Crystal & Symmetry & Case & Theory & Result \\
\hline
Fe2CoMn & P4/mmm & (110) surface, 5.9 Å film & PBEsol & mean distance to the nearest neighbour 2.379 Å; distance between the film's outermost nuclei 4.205 Å; shortest distance between two atoms 2.348 Å \\
elemental ruthenium & - & (10$\bar{1}$0) face, 9.4 Å film & PBE & mean distance to the nearest neighbour 2.624 Å; distance between the film's outermost nuclei 7.618 Å; shortest distance between two atoms 2.611 Å \\
TiAl$_{2}$ & - & slab cut parallel to the (010) plane, about 12 Å thick, with Ir for the outermost Al & PBEsol & mean distance to the nearest neighbour 2.667 Å; height between the outermost atoms 10.19 Å; distance from a replaced site to the nearest atom of the rest of the film 2.558 Å \\
hcp metallic silver & P6$_{3}$/mmc & (10$\bar{1}$0) face, 12.3 Å film & PBEsol & mean distance to the nearest neighbour 2.825 Å; distance between the film's outermost nuclei 10.56 Å; shortest distance between two atoms 2.794 Å \\